Na2LiCu3C6 (#155), in the unit cell of Na2LiAu3C6 by DFT (PBEsol) -> median ħω of optical transitions 4.551 eV
Fr2NiH4 (#139), under an applied pressure of 3 GPa by DFT (PBEsol) -> median ħω of optical transitions 6.507 eV
ordered Al2SSe1.5Te0.5 (#6) by rev-vdW-DF2 -> median ħω of optical transitions 4.850 eV
InAl5SbAs5 (P3m1), at 1 GPa by DFT (PBEsol) -> median ħω of optical transitions 3.950 eV
Al4SiO4 (Cmc21) by DFT (PBEsol) -> median ħω of optical transitions 5.508 eV
CsKSeF6 (P312) by r2SCAN meta-GGA -> median ħω of optical transitions 8.893 eV
ordered Sn0.25Ge0.75Se0.75Te0.25 (#38), (100) in-plane biaxial strain of +2%, no out-of-plane cell relaxation by DFT-LDA -> median ħω of optical transitions 1.595 eV, strain energy 6.908 meV per atom, mean in-plane stress (negative in compression) 2.278 GPa
ordered Mg2Zn0.5Hg0.5As2 (#156), uniaxially strained by -4.5% along [0001], zero transverse strain by DFT (PBEsol) -> median ħω of optical transitions 3.009 eV, strain energy 14.66 meV per atom, σ_uniaxial (tensile > 0) -5.079 GPa
Mg3Al2P4 (#15), under an applied pressure of 6 GPa by r²SCAN+D3(BJ) -> median ħω of optical transitions 5.044 eV
Bi2S3 (#11), in the unit cell of Bi2Se3 by optPBE-vdW -> median ħω of optical transitions 3.286 eV
Sr3WS6 (C2/m) by DFT (PBEsol) -> median ħω of optical transitions 1.312 eV
Ba2Bi2O5 (#14) by HLE17 -> median ħω of optical transitions 6.705 eV
Fr3RbBrCl3 (Amm2), on the lattice of Fr3KBrCl3 by DFT (PBEsol) -> median ħω of optical transitions 9.741 eV
Ca3MgS4 (#65) by DFT-LDA -> median ħω of optical transitions 5.988 eV
CaCu2HfS4 (#23), under an applied pressure of 3 GPa by mTASK -> median ħω of optical transitions 5.507 eV
Na2Se5 (#12), [001]–[010] shear strain: +1.5% by DFT (PBEsol) -> median ħω of optical transitions 1.976 eV, strain energy 0.086 meV per atom, shear stress τ 0.077 GPa
ordered In0.5Al0.5Cl3 (#5), +1% [100] uniaxial strain by r²SCAN+D3(BJ) -> median ħω of optical transitions 10.08 eV, strain energy 0.265 meV per atom, σ_uniaxial (tensile > 0) 0.480 GPa
PbN3Br (#11), in the unit cell of PbN3Cl by G0W0+BSE -> median ħω of optical transitions 6.007 eV
GeSiO3 (#221), in the unit cell of GeTiO3 by mBJ -> median ħω of optical transitions 6.346 eV
ordered Mg0.5Zn0.5GaAlO4 (#44), -1.5% (001) biaxial strain by r2SCAN meta-GGA -> median ħω of optical transitions 12.08 eV, strain energy 3.883 meV per atom, mean in-plane stress (negative in compression) -4.101 GPa
Mg4PbSiO8 (#156) by DFT (PBEsol) -> median ħω of optical transitions 8.304 eV
AgS2TaO7 (#63) by r²SCAN+D3(BJ) -> median ħω of optical transitions 7.915 eV
BaZn2As2 (P-3m1), +2% biaxial strain in the (0001) plane by revTPSS -> median ħω of optical transitions 2.980 eV, strain energy 4.910 meV per atom, mean in-plane stress (negative in compression) 2.065 GPa
AlHf2NbO8 (I-4m2), -1.6% biaxial strain in the (001) plane by r2SCAN meta-GGA -> median ħω of optical transitions 8.763 eV, strain energy 7.994 meV per atom, mean in-plane stress (negative in compression) -6.487 GPa
ScB3N4 (P-43m), P-43m order by HSE06 hybrid DFT -> median ħω of optical transitions 10.42 eV
CsSnBr3 (P4/mbm), on the lattice of CsPbBr3 by DFT (PBEsol) -> median ħω of optical transitions 3.729 eV
AgAsF4 (#123) by r2SCAN meta-GGA -> median ħω of optical transitions 7.359 eV
AgH2OCl (#51), -1% (001) biaxial strain by DFT (PBEsol) -> median ħω of optical transitions 8.208 eV, strain energy 0.352 meV per atom, mean in-plane stress (negative in compression) -0.325 GPa
Ag2HgSnS2Se2 (Amm2) by r²SCAN+D3(BJ) (remark: doubtful) -> median ħω of optical transitions 3.286 eV
monoclinic Ba2BiTaO6, +1.5% [001] uniaxial strain by G0W0+BSE -> median ħω of optical transitions 6.482 eV
chalcopyrite MgSiAs2, -1.5% (100) biaxial strain by DFT (PBEsol) -> median ħω of optical transitions 3.906 eV, strain energy 3.051 meV per atom, mean in-plane stress (negative in compression) -1.373 GPa
Bi3GaS3Te3 (Pm), +2.4% biaxial strain in the (001) plane by rev-vdW-DF2 -> median ħω of optical transitions 2.422 eV, strain energy 6.110 meV per atom, mean in-plane stress (negative in compression) 1.379 GPa